Computed values

HSE06 on r2SCAN geometries predicts that a Ga atom (bonded to 4 O; 3.00 Å from the defect) at an O vacancy (charge 0; the missing O was bonded to 1 In and 2 Zn; nearest metals Zn at 1.9 Å, In at 1.9 Å, Zn at 2.3 Å, Ga at 2.8 Å and Ga at 3.0 Å) in InGaZnO$_4$ (amorphous) (remark: such values missed their lab check; a learned potential made the glass) has a ⁷¹Ga QCC (C_Q) of 12.6 MHz.

LAK on r2SCAN geometries predicts that a Ga atom (bonded to 4 O at 1.85 to 1.88 Å) in amorphous phase of In-Ga-Zn-O with 1:3:2 cation stoichiometry (pristine structure from quench run 5) (remark: such values missed their lab check; a learned potential made the glass; the sign means little, as η is near 1) has a ⁷¹Ga QCC (C_Q) of 12.2 MHz.

LAK on r2SCAN geometries gives a Ga atom (bonded to 4 O at 1.83 to 1.86 Å) (the highest in coupling of 3 such) in amorphous oxide of In and Ga in the atomic ratio 1:5 (pristine structure from quench run 2) (remark: such values missed their lab check; a learned potential made the glass) a ⁷¹Ga QCC (C_Q) of 21.3 MHz.

DFT (r2SCAN) gives a Ga atom (bonded to 5 O and 1 H; to 6 O without the defect; 1.99 Å from the defect) at an O vacancy holding one H (charge +1; as H on metal; the missing O was bonded to 3 Ga; nearest metals Ga at 1.8 Å, Ga at 2.0 Å, Ga at 2.1 Å, Ga at 2.8 Å and Ga at 3.4 Å) in amorphous phase of In-Ga-Zn-O with 1:4:1 cation stoichiometry (remark: such values missed their lab check; a learned potential made the glass) a ⁷¹Ga QCC (C_Q) of 16.3 MHz and an asymmetry parameter η of the electric field gradient tensor of 0.78.

HSE06 on r2SCAN geometries predicts that a Ga atom (bonded to 4 O; to 5 O without the defect; 3.00 Å from the defect) at interstitial H (charge -1; as H on metal; nearest metals Ga at 1.6 Å, Ga at 2.5 Å, Ga at 2.8 Å, Ga at 3.0 Å and Ga at 3.3 Å) in amorphous oxide of Ga and Zn in the atomic ratio 5:1 (remark: such values missed their lab check; a learned potential made the glass; usually not the lowest form at this charge) has a ⁷¹Ga QCC (C_Q) of 18.4 MHz.

r2SCAN with semicore states gives a Ga atom (bonded to 4 O at 1.85 to 1.94 Å) in amorphous oxide of In and Ga in the atomic ratio 1:1 (pristine structure from quench run 1) (remark: such values missed their lab check; a learned potential made the glass; the sign means little, as η is near 1) a ⁷¹Ga QCC (C_Q) of -12.7 MHz.

LAK on r2SCAN geometries gives a Ga atom (bonded to 4 O; 3.67 Å from the defect) at an O vacancy (charge 0; the missing O was bonded to 2 In and 2 Zn; nearest metals In at 1.6 Å, Zn at 1.8 Å, Zn at 2.1 Å, In at 2.3 Å and Ga at 3.7 Å) in amorphous In-Ga-Zn oxide (In:Ga:Zn = 5:1:6) (remark: such values missed their lab check; a learned potential made the glass) a ⁷¹Ga QCC (C_Q) of 32.3 MHz.

LAK on r2SCAN geometries predicts that a Ga atom (bonded to 4 O; 2.57 Å from the defect) at interstitial H (charge -1; as a hydroxyl; nearest metals Ga at 2.5 Å, Ga at 2.6 Å, Ga at 2.6 Å, Ga at 2.7 Å and Ga at 3.0 Å) in Ga$_2$O$_3$ (amorphous) (remark: such values missed their lab check; a learned potential made the glass; metals trap two of the electrons, and in HSE06 such forms are almost never as stable as charge +1) has a ⁷¹Ga QCC (C_Q) of 16.9 MHz.